DFT results

## wurtzite AlSb
PBE results
K0: 49 GPa
observed: AlSb (zincblende, F-43m): bulk modulus 58 GPa